DFT results

## Hg3Cd2ZnP12 (C2221)
r2SCAN+rVV10 with the gap of HSE06, with independent particles results
extinction coefficient κ of the film at a wavelength of 365 nm: 2.20
film n at 365 nm: 3.89

## Y8P3S4 (C2/m, no. 12)
r2SCAN, with independent particles results
extinction coefficient κ of the film at a wavelength of 365 nm: 1.23
film n at 365 nm: 2.33

## Ta2Ir2InSb (I-42d)
r2SCAN with the gap of HSE06, with independent particles results
extinction coefficient κ of the film at a wavelength of 365 nm: 3.25
film n at 365 nm: 4.40

## DySb3Se6 (P21/m, no. 11)
r2SCAN with the gap of HSE06, with independent particles results
extinction coefficient κ of the film at a wavelength of 365 nm: 2.76
film n at 365 nm: 3.56

## Hf2Os3IrZn2 (Pn-3m, no. 224)
r2SCAN, with independent particles results
extinction coefficient κ of the film at a wavelength of 365 nm: 2.37
film n at 365 nm: 3.62

## ReMn2CuSi5 (Imm2, no. 44)
r2SCAN with the gap of HSE06, with independent particles results
extinction coefficient κ of the film at a wavelength of 365 nm: 1.51
film n at 365 nm: 4.51

## WMoC2 (P-6m2)
r2SCAN, with independent particles results
extinction coefficient κ of the film at a wavelength of 365 nm: 3.00
film n at 365 nm: 4.15

## Lu5In5Te8Se2 (R3m, no. 160)
r2SCAN with the gap of HSE06, with independent particles results
extinction coefficient κ of the film at a wavelength of 365 nm: 2.26
film n at 365 nm: 4.24

## PaPtGa (F-43m)
r2SCAN, with independent particles results
extinction coefficient κ of the film at a wavelength of 365 nm: 1.37
film n at 365 nm: 3.82

## Li2InGa2Ge2As (P3m1, no. 156)
r2SCAN+rVV10 with the gap of HSE06, with independent particles results
extinction coefficient κ of the film at a wavelength of 365 nm: 2.52
film n at 365 nm: 3.86

## Ir2B (P42/mnm, no. 136)
r2SCAN, with independent particles results
extinction coefficient κ of the film at a wavelength of 365 nm: 2.54
film n at 365 nm: 2.33

## BaSbAs (Pm, no. 6)
r2SCAN, with independent particles results
extinction coefficient κ of the film at a wavelength of 365 nm: 2.16
film n at 365 nm: 3.10